DFT results

compound; symmetry; case; functional; remark; result
zircon-type BiVO₄; -; Cr incorporated on the vanadium sublattice, 1 in every 6 substituted; optB88-vdW; doubtful; theoretical largest gap near E_F 1.942 eV
TlMnSbI6; P312; -; optB88-vdW; -; largest single-site spin moment (m_max) 4.556 μ_B
Ti₂GeWC₄; Cm, No. 8; -; DFT (r2SCAN); -; "lattice parameter a 5.686 Å; lattice parameter b 3.283 Å; lattice parameter c 10.94 Å; calculated density 6.510 g/cm³; avg. NN distance r_NN 2.007 Å; mean Ge–neighbor distance (4 nearest neighbors) 2.004 Å"
(112̄0) Zr₃MoAl₂N₂ surface; P3m1, No. 156; d_slab = 4.8 Å; r2SCAN+D3(BJ)-ATM; -; electron work function 3.36 eV